Computed values

(1 0 0)-oriented AgNiCaGe surface (P4/nmm, tetragonal), 9.8-Å-thick slab | r2SCAN | ⟨dNN⟩: 2.530 Å | film thickness t from the outermost nuclear positions: 8.430 Å | minimum atomic pair distance r_min: 2.243 Å
Fe4CoPdNi2 (I4mm), (100) surface, 7.2 Å film | PBEsol | ⟨dNN⟩: 2.428 Å | film thickness t from the outermost nuclear positions: 5.685 Å | minimum atomic pair distance r_min: 2.374 Å